DFT results

1. α-Al2O3, Mo_Al, charge +1, spin 1, about C1 symmetry, nucleus: Al with 6 O at 1.85 to 1.97 Å, 3.28 Å from the atom with the most spin: DD-PBE0 on HSE06 geometries e²qQ/h of ²⁷Al 1.81 MHz, Voronoi spin population of the atom 0.005 electrons
2. wurtzite AlN in P63mc, Os on Al's site, charge 0, spin 1/2, about Cs symmetry, nucleus: Al with 4 N at 1.88 to 1.90 Å, 3.15 Å from the atom with the most spin, mean of 2 alike: PBEsol on HSE06 geometries e²qQ/h of ²⁷Al -1.87 MHz, Voronoi spin population of the atom 0.009 electrons